First-principles data

1. Zr3Mo2Ge3B (P63/mcm): r2SCAN meta-GGA magnetic moment 0.0 μB per atom